Simulation summary

When In2GaAlO6 in P-6m2 (+1.6% uniaxial strain along [0001]) is calculated with DFT (PBEsol), the mean transverse strain is -0.469 %.
When α-NaS in P6̄2m, #189 (uniaxially strained by +1% along [112̄0]) is calculated with DFT (PBEsol), the mean transverse strain is -0.246 %.
When γ-InSe (uniaxially strained by +0.8% along [112̄0]) is calculated with PBE+D3(BJ), the mean transverse strain is -0.225 %.
When Sr₂H₃I in P3̄m1, #164 (uniaxially strained by +1% along [11̄00]) is calculated with DFT (PBE), the mean transverse strain is -0.266 %.
We ran DFT (PBE) on ZrW₅N₆ in P3̄1m, #162 (uniaxially strained by +0.5% along [11̄00]) and found that its mean transverse strain is -0.144 %.
We ran DFT (PBEsol) on ScGaB2N4 in P-42m (-0.8% uniaxial strain along [110]) and found that its mean transverse strain is 0.165 %.
When GaAl₂As₃ in I4̄m2, #119 (uniaxially strained by -1% along [001]) is calculated with DFT (PBEsol), the mean transverse strain is 0.333 %.
We ran PBE+D3(BJ) on HfTe₂ in P3̄m1, #164 (uniaxially strained by -3% along [11̄00]) and found that its mean transverse strain is 0.610 %.
When Zr₁₀SiAsSb₆ in P3̄1m, #162 (uniaxially strained by -1% along [0001]) is calculated with DFT-LDA, the mean transverse strain is 0.241 %.
We ran DFT (PBEsol) on Sr₅Bi₃ in P6₃/mcm, #193 (uniaxially strained by +0.75% along [11̄00]) and found that its mean transverse strain is -0.178 %.
We ran DFT (PBEsol) on rhombohedral BiFeO3 in R3c (+1% uniaxial strain along [0001]) and found that its mean transverse strain is -0.164 %.
We ran DFT (PBEsol) on CoNi₃Ge₂Si₂ in P4mm, #99 (uniaxially strained by +1.6% along [001]) and found that its mean transverse strain is -0.498 %.
When Pb₇S₄Se₃ in R3̄m, #166 (uniaxially strained by +1.5% along [0001]) is calculated with DFT (PBE), the mean transverse strain is -0.490 %.
We ran DFT (PBEsol) on delafossite YCuO₂ in R3̄m, #166 (uniaxially strained by -0.5% along [0001]) and found that its mean transverse strain is 0.185 %.
We ran DFT (PBEsol) on TiTaC₂ in R3̄m, #166 (uniaxially strained by +2% along [0001]) and found that its mean transverse strain is -0.447 %.
We ran DFT (PBE) on CoAg₂Al₃ in P3m1, #156 (uniaxially strained by -2% along [11̄00]) and found that its mean transverse strain is 0.774 %.
We ran PBE+D3(BJ) on AlB₂N₂P in Cm, #8 (uniaxially strained by -1% along [001]) and found that its mean transverse strain is -0.028 %.
When HfO2 in P42/nmc (-0.5% uniaxial strain along [001]) is calculated with DFT (PBE), the mean transverse strain is 0.049 %.
We ran DFT (PBEsol) on LaYAl₂O₆ in R32, #155 (uniaxially strained by +2.4% along [0001]) and found that its mean transverse strain is -0.434 %.
We ran DFT (PBEsol) on WMo3N4 in P-6m2 (-1.5% uniaxial strain along [0001]) and found that its mean transverse strain is 0.381 %.
When InGaAl₂N₄ in P3m1, #156 (uniaxially strained by +0.5% along [11̄00]) is calculated with DFT (PBEsol), the mean transverse strain is -0.128 %.
We ran DFT (PBEsol) on InGa₅Sc₂N₈ in P4̄2m, #111 (uniaxially strained by +1% along [001]) and found that its mean transverse strain is -0.388 %.
We ran r2SCAN meta-GGA on ilmenite AgBiO₃ (uniaxially strained by +2.4% along [0001]) and found that its mean transverse strain is -0.546 %.
We ran PBE+D3(BJ) on W4Se5Te3 in P3m1 (-1.5% uniaxial strain along [1-100]) and found that its mean transverse strain is 0.258 %.